* K$_2$CuF$_8$ (C2/m): DFT-HSE06 maximum magnitude of the atomic-sphere moment μ(Cu) 0.53 Bohr magnetons, maximum magnitude of the atomic-sphere moment μ(F) 0.21 Bohr magnetons
* Ba$_2$CuMnAl$_2$F$_{14}$ (C2/c): DFT-HSE06 maximum magnitude of the atomic-sphere moment μ(Mn) 4.30 Bohr magnetons, maximum magnitude of the atomic-sphere moment μ(Cu) 0.83 Bohr magnetons
* HgIr(PO$_4$)$_2$ (C2/m): DFT-HSE06 maximum magnitude of the atomic-sphere moment μ(Ir) 0.52 Bohr magnetons
* TlCoFeF$_6$ (P$\bar{1}$): DFT-HSE06 maximum magnitude of the atomic-sphere moment μ(Fe) 4.11 Bohr magnetons, maximum magnitude of the atomic-sphere moment μ(Co) 2.64 Bohr magnetons, maximum magnitude of the atomic-sphere moment μ(F) 0.11 Bohr magnetons
* Ba$_2$BiCu$_3$O$_6$ (P4/mmm): DFT-HSE06 maximum magnitude of the atomic-sphere moment μ(Cu) 0.68 Bohr magnetons
* MgMnCl$_4$ (R$\bar{3}$m): DFT-HSE06 maximum magnitude of the atomic-sphere moment μ(Mn) 4.50 Bohr magnetons
* Ce$_2$Ac$_3$UN$_6$ (C2/m): DFT-HSE06 maximum magnitude of the atomic-sphere moment μ(U) 0.95 Bohr magnetons, maximum magnitude of the atomic-sphere moment μ(Ce) 0.89 Bohr magnetons
* PbMoCl$_6$ (C2/c): DFT-HSE06 maximum magnitude of the atomic-sphere moment μ(Mo) 1.36 Bohr magnetons
* Mn5Fe4O12 (P-1): DFT-HSE06 maximum magnitude of the atomic-sphere moment μ(Fe) 4.02 Bohr magnetons, maximum magnitude of the atomic-sphere moment μ(Mn) 4.01 Bohr magnetons, maximum magnitude of the atomic-sphere moment μ(O) 0.25 Bohr magnetons
* RbIrIO$_6$ (P312): DFT-HSE06 maximum magnitude of the atomic-sphere moment μ(Ir) 0.47 Bohr magnetons, maximum magnitude of the atomic-sphere moment μ(O) 0.13 Bohr magnetons
* NH4NiMoSe4 (P1): DFT-HSE06 maximum magnitude of the atomic-sphere moment μ(Ni) 0.92 Bohr magnetons
* LiHf$_2$VF$_{11}$ (C2/m): DFT-HSE06 maximum magnitude of the atomic-sphere moment μ(V) 2.27 Bohr magnetons
* Bi$_2$FePdO$_6$ (P2$_1$/c): DFT-HSE06 maximum magnitude of the atomic-sphere moment μ(Fe) 3.94 Bohr magnetons, maximum magnitude of the atomic-sphere moment μ(Pd) 0.55 Bohr magnetons
* RuOI$_2$ (Immm): DFT-HSE06 maximum magnitude of the atomic-sphere moment μ(Ru) 0.89 Bohr magnetons
* MnTa$_2$(P$_2$O$_7$)$_3$ (P2$_1$/c): DFT-HSE06 maximum magnitude of the atomic-sphere moment μ(Mn) 4.26 Bohr magnetons
* Ba$_4$Mn$_3$ZrO$_{12}$ (R$\bar{3}$m): DFT-HSE06 maximum magnitude of the atomic-sphere moment μ(Mn) 2.60 Bohr magnetons